compound & space group & case & method & d_min(H-C) [angstrom] & H offset from the nearest ideal C position [angstrom] & site-to-site distance d for the H jump [angstrom] \\
\hline
Ta2C & P-3m1 & H migration by the interstitial mechanism, at the highest saddle for diffusion in three dimensions, H next to 1 C & DFT-r2SCAN & 1.15 & 1.05 & 4.22 \\
vanadium aluminum carbide & P6_3/mmc, No. 194 & hydrogen hopping between interstitial positions, at the highest saddle for diffusion in three dimensions, H next to 1 C & DFT-r2SCAN & 1.16 & 1.09 & 3.88 \\